Calculated properties

According to r2SCAN meta-GGA, orthorhombic CaCl2 in No. 58 has a pressure dependence of the mean index of refraction d⟨n⟩/dP of 19.32 10⁻³ per GPa, a maximum stress-optic constant C of 15.8 per TPa and a maximum M_2 (longitudinal acoustic mode) of 12.36 10⁻¹⁵ s³/kg.
According to r²SCAN+rVV10, CaSnF6 in R-3 has a pressure dependence of the mean index of refraction d⟨n⟩/dP of 23.94 10⁻³ per GPa, a maximum stress-optic constant C of 11.46 per TPa, a maximum M_2 (longitudinal acoustic mode) of 11.8 10⁻¹⁵ s³/kg and a highest value of the Brillouin figure n⁷p²/(ρv) of 103.7 10⁻⁹ m² s/kg.